DFT results

1. beta-Si3N4, arsenic dopant on a silicon site, spin state with total moment 0 μB for defect charge +1 and 1 μB for defect charge 0: DD-r2SCAN (remark: one charge is never the lowest (negative U); such values missed their lab check) vertical emission energy if radiative (electron capture at charge +1) 1.16 eV, vertical photoionization energy (electron release from charge 0) 4.43 eV, vertical emission energy if radiative (hole capture at charge 0) 2.52 eV, vertical photoionization energy (hole release from charge +1) 5.79 eV
2. β-Ga2O3 (No. 12), tellurium dopant on an oxygen site, oxygen site having 3 gallium neighbours, mean distance 1.91 Å, excess of spin-up over spin-down worth 0 μB at charge +2 and 1 μB at charge +1: DFT-HSE06 (remark: a lower electronic state was found; one charge is never the lowest (negative U); the host also self-traps holes; such energies were too low in their lab check) vertical emission energy if radiative (hole capture at charge +1) 0.53 eV, vertical photoionization energy (hole release from charge +2) 4.11 eV
3. low quartz (SiO2), interstitial platinum, total spin moment of 1 μB in the -1 charge state and 0 μB in the -2 charge state, with a metastable structure in the -2 charge state: DD-r2SCAN (remark: one charge is never the lowest (negative U); such values missed their lab check) vertical emission energy if radiative (electron capture at charge -1) 0.40 eV, vertical photoionization energy (electron release from charge -2) 3.88 eV, vertical emission energy if radiative (hole capture at charge -2) 6.70 eV, vertical photoionization energy (hole release from charge -1) 10.18 eV
4. baddeleyite-type HfO2, interstitial ruthenium, total spin moment of 0 μB in the 0 charge state and 1 μB in the -1 charge state, with a metastable structure in the -1 charge state: DD-r2SCAN (remark: one charge is never the lowest (negative U); the host also self-traps holes; such values missed their lab check) vertical emission energy if radiative (hole capture at charge -1) 5.39 eV, vertical photoionization energy (hole release from charge 0) 6.55 eV
5. α-Al2O3 (R-3c), interstitial Ru, net spin 2 μB at charge +4 and 1 μB at charge +3: HISS (remark: the same atoms are lower as another defect; it has rearranged away from the named sites; an unsure charge correction; such values missed their lab check) vertical emission energy if radiative (electron capture at charge +4) 6.88 eV, vertical photoionization energy (electron release from charge +3) 9.15 eV, vertical emission energy if radiative (hole capture at charge +3) 0.29 eV, vertical photoionization energy (hole release from charge +4) 2.56 eV
6. bixbyite In2O3 (Ia-3), Be on In's site, on the In site with 6 O neighbours at a mean 2.19 Å, net spin 2 μB at charge +1 and 1 μB at charge 0: HISS (remark: the same atoms are lower as another defect; such values missed their lab check) vertical emission energy if radiative (electron capture at charge +1) 0.87 eV, vertical photoionization energy (electron release from charge 0) 3.39 eV
7. 4H-SiC, silicon divacancy, at the h site of Si and the k site of Si, spin moment 6 μB in charge state -2 and 5 μB in charge state -3, metastable in charge states -2 and -3: DFT-r2SCAN (remark: the same atoms are lower as another defect; the pair isn't bound at some charges; such energies were too low in their lab check) vertical emission energy if radiative (electron capture at charge -2) 0.08 eV, vertical photoionization energy (electron release from charge -3) 0.59 eV, vertical emission energy if radiative (hole capture at charge -3) 2.02 eV, vertical photoionization energy (hole release from charge -2) 2.53 eV
8. cubic Y2O3, oxygen vacancy, spin state with total moment 0 μB for defect charge 0 and 1 μB for defect charge -1: HISS (remark: the host also self-traps holes; such values missed their lab check) vertical emission energy if radiative (hole capture at charge -1) 5.23 eV
9. monoclinic ZrO2 (No. 14), ruthenium dopant on a zirconium site, spin state with total moment 3 μB for defect charge +1 and 2 μB for defect charge 0: HISS (remark: such values missed their lab check) vertical emission energy if radiative (electron capture at charge +1) 3.06 eV, vertical photoionization energy (electron release from charge 0) 4.89 eV
10. Si-I, divacancy (V2), spin state with total moment 1 μB for defect charge +1 and 0 μB for defect charge 0: DFT-r2SCAN (remark: may be a broken-symmetry spin state; such energies were too low in their lab check) vertical emission energy if radiative (electron capture at charge +1) 0.68 eV, vertical photoionization energy (hole release from charge +1) 0.10 eV
11. diamond-cubic Ge (Fd-3m), Fe on Ge's site, net spin 2 μB at charge 0 and 3 μB at charge -1, in a metastable form at charge -1: DFT-HSE06 (remark: the spin is unsure; may be a broken-symmetry spin state; depends on the cell's size; such energies were too low in their lab check) vertical emission energy if radiative (electron capture at charge 0) 0.60 eV, vertical photoionization energy (electron release from charge -1) 0.67 eV, vertical emission energy if radiative (hole capture at charge -1) 0.12 eV, vertical photoionization energy (hole release from charge 0) 0.19 eV
12. wurtzite GaN, complex formed by a nitrogen vacancy and a silicon dopant on a gallium site, spin state with total moment 0 μB for defect charge +2 and 1 μB for defect charge +1: HISS (remark: the pair isn't bound at some charges; such values missed their lab check) vertical emission energy if radiative (electron capture at charge +2) 0.59 eV, vertical photoionization energy (electron release from charge +1) 2.05 eV, vertical emission energy if radiative (hole capture at charge +1) 2.01 eV, vertical photoionization energy (hole release from charge +2) 3.47 eV
13. hexagonal La2O3 (No. 164), lanthanum vacancy, total spin moment of 1 μB in the 0 charge state and 0 μB in the -1 charge state, with a metastable structure in the -1 charge state: HISS (remark: the same atoms are lower as another defect; the host also self-traps holes; such values missed their lab check) vertical emission energy if radiative (hole capture at charge -1) 0.08 eV, vertical photoionization energy (hole release from charge 0) 3.24 eV
14. monoclinic HfZrO4 (No. 7), platinum dopant on a hafnium site, total spin moment of 0 μB in the -2 charge state and 1 μB in the -3 charge state, with a metastable structure in the -3 charge state: DFT-r2SCAN (remark: one charge is never the lowest (negative U); the host also self-traps holes; such energies were too low in their lab check) vertical emission energy if radiative (hole capture at charge -3) 2.62 eV
15. w-AlN, silicon dopant on a nitrogen site, spin state with total moment 1 μB for defect charge +4 and 2 μB for defect charge +3: DD-r2SCAN (remark: it has rearranged away from the named sites; one charge is never the lowest (negative U); an unsure charge correction; such values missed their lab check) vertical emission energy if radiative (electron capture at charge +4) 3.03 eV, vertical photoionization energy (electron release from charge +3) 6.46 eV, vertical emission energy if radiative (hole capture at charge +3) 0.19 eV, vertical photoionization energy (hole release from charge +4) 3.62 eV
16. sinoite (Si2N2O), interstitial hydrogen, spin state with total moment 1 μB for defect charge 0 and 0 μB for defect charge -1: DFT-r2SCAN (remark: one charge is never the lowest (negative U); such energies were too low in their lab check) vertical emission energy if radiative (electron capture at charge 0) 0.62 eV, vertical photoionization energy (electron release from charge -1) 5.10 eV, vertical emission energy if radiative (hole capture at charge -1) 0.53 eV, vertical photoionization energy (hole release from charge 0) 5.01 eV